Computed values

formula & case & functional & remark & quadrupole coupling C_Q of ¹⁷O [MHz] & field-gradient asymmetry η \\
\hline
reduced-density amorphous InGaZnO4 (ρ = 5.24 g cm⁻³) & O atom (bonded to 1 Ga and 2 Zn; 3.36 Å from the defect) at an O vacancy holding two H (charge +2; as one H on metal and a hydroxyl; the missing O was bonded to 2 Ga and 1 Zn; nearest metals Ga at 1.7 Å, Ga at 1.9 Å, In at 4.0 Å, Ga at 4.0 Å and Zn at 4.2 Å) & r²SCAN & such values missed their lab check; a learned potential made the glass & 4.18 & 0.67 \\